Calculated properties

Formula  Symmetry  Case  Method  Result
ordered Ba0.5Sr0.5O2  C2/m, monoclinic  external pressure of 16 GPa  DFT-r2SCAN  optical absorption threshold at 10 per micron 7.061 eV; power reflection coefficient at 589 nm 10.12 %; refractive index at 589 nm 1.933; k at 589 nm 0.000; refractive index at 193 nm 2.294; k at 193 nm 0.015
Ba3Sc2Bi4  C2/m, monoclinic  -  PET-MAD-S 1.6+D3(BJ) (machine-learned potential)  K_0 23 GPa
ordered NbS1.5Te0.5  -  ultrathin sheet, +1.6% uniaxial strain along the shortest lattice vector  DFT-HSE06  mean density of states in a window of roughly ±0.2 eV centred on E_F 0.386 states/eV per atom; elastic strain energy 1.977 meV/atom; σ_2D (uniaxial, tensile positive) 1.335 N/m
Ca4Mg2As2BiSb  Cm, monoclinic  uniaxially strained by -0.5% along [001]  DFT-PBEsol  mean atomic volume 28 A^3/atom
CoPtPdCu  P4mm, tetragonal  120° spin spiral  DFT-PBEsol  mean density of states in a window of roughly ±0.4 eV centred on E_F 1.225 states/eV per atom; maximum atom-resolved spin moment 1.749 μB
Nb2Ni  Fmmm  on the lattice of Nb2Pd  DFT-r2SCAN  K_0 131 GPa
Co2RhNi2Al5  Amm2, orthorhombic  -  DFT-r2SCAN  mean density of states in a window of roughly ±0.2 eV centred on E_F 0.497 states/eV per atom
BaCaFeN2  C2/m, monoclinic  -  BEEF-vdW  mean density of states in a window of roughly ±0.2 eV centred on E_F 0.257 states/eV per atom; degree of spin polarisation around E_F 62.27 %; maximum atom-resolved spin moment 1.490 μB